Computed values

HSE06 run on near-interface Si dangling bond with three C back-bonds at SiO2/4H-SiC(1-100), 0.3 Å into the 4H-SiC from interface 2, total charge 0, reaction: Si• + H2 → Si-H + H (remark: one path at one site in one model; the end is hardly a minimum; this method missed its lab check) finished: energy of the reaction-path end point relative to the neutral dangling bond and H2 at infinite separation = 0.91 eV